compound  symmetry  system  theory  remark  result
isolated neutral Na–Sb diatomic system  -  b = 0 trajectory on the lowest electronic state found, as a function of relative translational energy  scalar-relativistic CCSD(T)  not checked against measurements  r_min(E = 1 eV) 2.143 angstrom; r_min(E = 3 eV) 1.947 angstrom; r_min(E = 10 eV) 1.597 angstrom; r_min(E = 30 eV) 1.280 angstrom; r_min(E = 100 eV) 0.996 angstrom; r_min(E = 300 eV) 0.757 angstrom
defective BaTiO3 in the perovskite structure with 2 H_int and 1 barium vacancy per 8-formula-unit cell  -  most favorable arrangement found, cell and ions relaxed, space group P1, referred to pseudo-cubic axes a ≤ b ≤ c  PBEsol on r2SCAN+rVV10 geometries  not checked against measurements  avg. O Born effective charge (BEC, aa component) -3.00 e; mean Born effective charge Z*bb of O -2.76 e; mean Born effective charge Z*cc of O -2.73 e; avg. H Born effective charge (BEC, aa component) 0.38 e; mean Born effective charge Z*bb of H 0.45 e; mean Born effective charge Z*cc of H 0.47 e
OSG network (SiCOH) of composition Si32C16O48H32 whose bridging units are 25% CH2  -  reaction Si-C + HF → Si-F + H-C of one molecule with one Si-C bond, one site picked for a low-lying TS, d(Si–C) = 1.86 Å, attacked Si bound to 2 O + 2 C, leaving C to 2 H + 2 Si, ∠Si–C–X = 105°, 106°, 126°  transition-state theory on r2SCAN+rVV10  not checked against measurements; the glass is a bond-switching model; no tunnelling or back reaction  log10 prefactor (s⁻¹, incl. ZPE term, 900 °C) 12.7
amorphous In-Ga-Zn-O (In:Ga:Zn = 2:1:3)  -  random atom, defect-free  r2SCAN ΔSCF  not checked against measurements; a learned potential made the glass  average O 1s binding energy of the 4 sites bonded to 3 In and 1 Zn minus the average for O in the defect-free film -0.07 eV; mean shift in O 1s core-electron binding energy (ΔCEBE) across the 3 sites whose first coordination shell is 1 In, 1 Ga and 2 Zn, measured from the O average in the defect-free film 0.09 eV; Zn 2p core-level shift (CLS) averaged over 4 sites and referenced to the mean Zn binding energy in the defect-free film 0.25 eV; Zn 2p chemical shift with respect to the average Zn 2p binding energy in the defect-free film, lowest of 4 sites -0.04 eV; Zn 2p binding energy minus its mean over Zn atoms in the defect-free film, highest of 4 sites 0.87 eV; site-to-site variation (1σ) in the Zn 2p core-level shift across 4 sites 0.42 eV
AlMe2Cl adsorbed on GaAs(100)-(2×2), ending in As-S pairs  -  adsorbed as the whole molecule, 0.78 per square nanometre  r2SCAN+rVV10  -  surface distortion energy 0.09 eV; adsorbate distortion energy 0.34 eV; adsorbate-slab interaction energy, excluding deformation energies -1.68 eV; dispersion component of the adsorption energy from the nonlocal correlation functional -0.37 eV
atomic H adsorbed on Si-terminated CoSi2(111) precovered with 16.1 Si per nm²  -  1.12 nm² surface supercell  rev-vdW-DF2  -  total net Bader charge summed over the adsorbate atoms -0.60 e; adsorption-induced work function change -0.08 eV; maximum harmonic vibrational wavenumber of the adsorbate 2043 cm^-1
ZrO2 in the polar orthorhombic Pca2_1 structure with Al replacing 3.12% and Y replacing 3.12% of the cations, charge-balanced by vacancies on 1.56% of the O sites  -  stress-free, one Zr30AlYO63 SQS, most favourable unconstrained ferroelectric reversal path identified in a cell of 32 f.u.  r2SCAN+rVV10  not checked against measurements  polarization reversal barrier 15.0 meV per formula unit
amorphous InGaZnO4 of low density (5.24 g/cm³)  -  Zn atom (neighbours O at 1.92, 1.95 and 2.34 Å; H at 1.64 Å; nearest metal Zn at 2.64 Å; 1.64 Å from the defect) at interstitial H (charge -1; as H on metal; nearest metals Zn at 1.6 Å, Zn at 1.8 Å, Zn at 3.3 Å, Ga at 3.4 Å and Ga at 3.7 Å)  LAK on r2SCAN geometries  such values missed their lab check; a learned potential made the glass; usually not the lowest form at this charge  C_Q(⁶⁷Zn) 38.7 MHz; η (EFG) 0.28
diamond cubic Si  Fd-3m  interstitial Re, charge 0, spin 1/2, about D2 symmetry, nucleus: Re with 10 Si at 2.45 to 2.73 Å, part of the defect and with the most spin  PBEsol on HSE06 geometries  not a gapped ground state in this method; sensitive to the k-mesh  integrated spin magnetization in the atom's Voronoi volume 0.165 electrons
wz-GaN with a cation-site B concentration of 4.17%  -  (0001) film, biaxial strain ε = -2%, one Ga46B2N48 quasirandom cell, lowest-lying unconstrained +P to −P path found, 48 f.u.  r2SCAN+rVV10  -  VTS per cation 21.89 Å3; (c/a)_TS 1.717; calculated band gap Eg (at the transition state) 2.57 eV
a-Si3N4 with 4.3 NH2/nm² and 4.3 NH/nm²  -  reaction MoO2Br2 → MoO2Br2* (in which the surface's Si-N bond parts) at a full inhibitor layer of acetic acid (bound by AcOH + NH2* → C2H3O2* + NH3; 4.3 per nm²), lateral cell area 1.16 nm², under 10 Pa of gas  transition-state theory on r2SCAN+rVV10  not checked against measurements; its edge-sharing tetrahedra may be unusually reactive; one patch of a glass that a learned potential made; the product can fall back, so it assumes a further step that takes 1 s; the slab has a lower form; with estimated vibrations  base-10 logarithm of the per-site net rate in s⁻¹ at 250 °C, assuming no competing reactions -2.8; base-10 logarithm of the per-site net rate in s⁻¹ at 400 °C, assuming no competing reactions -5.2; base-10 logarithm of the per-site net rate in s⁻¹ at 550 °C, assuming no competing reactions -6.7
clean (001)-oriented C54 TiSi2 surface  -  N atom (bonded to 2 C and Si) of intact adsorbed SiMe2(NMe2)2, adsorption density 0.64 nm⁻²  r2SCAN ΔSCF on r2SCAN+rVV10 geometries  its lab check passed, but had no case like this; the thin slab distorts; the surface is metastable, as it has a lower form; the hole is probably overscreened in this small cell  N 1s binding energy (referenced to the Fermi level, calibrated to one measured line) 399.57 eV
RhCl(PF3)(a) → RhCl(a) + PF3(a) on nitrogen-precovered rhodium (111) at 6.0 N nm⁻²  -  1.01 nm² surface supercell  harmonic transition-state theory on optB88-vdW//rev-vdW-DF2  the same calculation in rev-vdW-DF2 missed its lab check on clean surfaces' barriers; the layer has a lower arrangement that the search missed  log₁₀ of the forward rate constant kf (s⁻¹) at 200 °C 0.1; log₁₀ of the forward rate constant kf (s⁻¹) at 300 °C 2.3; log₁₀ of the forward rate constant kf (s⁻¹) at 400 °C 3.8
aqueous conversion of [Zn(CH5N)(H2O)5]²⁺ (octahedral, singlet, ligand bound by 1 amine N) to [Zn(CH5N)(H2O)4]²⁺ (trigonal bipyramidal, singlet, ligand bound by 1 amine N)  -  balanced by liquid water; ligand, in any protonation state: methylamine  PBE0-D3(BJ)/SMD//B3LYP-D4 with no outer waters  not checked against measurements  change in standard Gibbs free energy at 25 °C 0.6 kJ/mol
baddeleyite-type HfO2  -  boron at an interstitial site, net charge +1 e  r2SCAN  -  net Bader charge of one hafnium atom located 2.7 Å from the centre of the defect 2.64 e; net Bader charge of one oxygen atom located 2.7 Å from the centre of the defect -1.28 e; net Bader charge of one hafnium atom located 2.9 Å from the centre of the defect 2.64 e; net Bader charge of one oxygen atom located 2.9 Å from the centre of the defect -1.35 e; net Bader charge of one oxygen atom located 3.0 Å from the centre of the defect -1.35 e; average Bader charge of 2 Hf atoms 3.1 Å from the defect center 2.65 e
amorphous In-Ga-Zn-O (In:Ga:Zn = 4:2:3)  -  O atom (bonded to 2 In and 1 Zn; 3.38 Å from the defect) at an O vacancy holding one H (charge -1; as H on metal; the missing O was bonded to 3 In; nearest metals In at 1.4 Å, In at 2.1 Å, In at 2.3 Å, Zn at 2.9 Å and Zn at 3.3 Å)  LAK on r2SCAN geometries  such values missed their lab check; a learned potential made the glass; it may ionize in a larger cell; metals trap two of the electrons, and in HSE06 such forms are almost never as stable as charge +1  NQCC C_Q for ¹⁷O 4.42 MHz
HfO2/N-incorporated SiO2 on (001) silicon  -  Si atom (bonded to 4 O at 1.60 to 1.62 Å; 1.6 Å into the amorphous SiO2 from the Si/SiO2 interface at the channel's lower face) in a stack  HSE06  one small model of the interface  ground-state intrinsic atomic orbital (IAO) charge on the silicon atom 1.83 e
interface between NaCl-type TiC(001) and fcc Rh(111)  -  lower crystal first, 10:15 ratio of surface cells, max. strain 1%, 4° between close-packed directions of adjacent crystals  RPBE  the same calculation in r2SCAN missed its lab check; an idealized interface  work of adhesion of Rh on TiC 2.29 J/m²
rutile GeO2  -  arsenic at an interstitial site  r2SCAN  -  Bader charge of the As atom in charge state +3 1.99 e; Bader charge of the As atom in charge state +1 1.15 e
the aqueous cleavage of the Zr-O bond of Zr(OH)2F-OZr(OH)3 (a cluster model of ZrO2) by HF  -  3 further explicit waters, etchant at 1 mol/L, an alternative to the lowest path found, a path on which the metal first binds the new group  r2SCAN-D4/SMD//B3LYP-D4  this method missed its lab check; the metal has fewer neighbors than in many solids, so may react far more easily than its film; the metal may hold too few waters; ωB97M-V's barriers on metals are below measured ones; forms with a further bridge, which can be much lower, were left out  Gibbs energy of activation at 25 °C taken as the largest increase from the reactants or any preceding minimum 43.8 kJ/mol
amorphous In-Ga oxide (In:Ga = 1:1)  -  O atom (bonded to 1 In and 2 Ga at 1.86 to 2.15 Å), defect-free, quenched sample 3  r2SCAN  such values missed their lab check; a learned potential made the glass  NQCC C_Q for ¹⁷O 4.84 MHz; η (EFG) 0.50
Ru(cymene)(chd) adsorbed on Ru(0001) precovered with 10.1 H per nm²  -  1.59 nm² cell, chd: 1,3-cyclohexadiene, cymene: p-cymene  RPBE//rev-vdW-DF2  the same calculation in rev-vdW-DF2 missed its lab check on clean surfaces; the search may have missed a lower arrangement of the layer  energy of adsorption (negative = exothermic) 1.50 eV; ΔE_ads relative to the clean surface (positive = weaker adsorption) 0.47 eV
MFM capacitor of tetragonal (P4mm) PbTiO3 (001) with its VN(001) top and bottom electrodes shorted  -  17 cation planes thick, ending in TiO2, rock-salt VN strained to fit the film, abrupt single-domain model, at the interface that the polarization points toward  r2SCAN+rVV10  not checked against measurements; the electrode is strained by up to 5.3%  O(film)–V(electrode) contacts per unit interface area 13.3 per nm²; minimum O(film)–V(electrode) interatomic distance d_min 2.06 angstrom; average O(film)–V(electrode) contact distance 2.06 angstrom; Ti(film)–N(electrode) contacts per unit interface area 6.6 per nm²; shortest contact distance between film Ti and electrode N atoms 2.13 angstrom; average Ti(film)–N(electrode) contact distance 2.13 angstrom
the gas-phase ligand exchange Rh(acac)(cod) + Zn(C2H5)2 → Rh(C2H5)(cod) + Zn(C2H5)(acac)  -  acac: acetylacetonate, cod: 1,5-cyclooctadiene  transition-state theory with Eckart tunneling on ωB97M-V//ωB97X-D3(BJ)  not checked against measurements; part of the path wasn't followed, so the barrier may be higher  log10 k at 100 °C (high-pressure limit, k in cm³ molecule⁻¹ s⁻¹) -18.7; log10 k at 200 °C (high-pressure limit, k in cm³ molecule⁻¹ s⁻¹) -18.2; log10 k at 300 °C (high-pressure limit, k in cm³ molecule⁻¹ s⁻¹) -17.9; log10 k at 400 °C (high-pressure limit, k in cm³ molecule⁻¹ s⁻¹) -17.7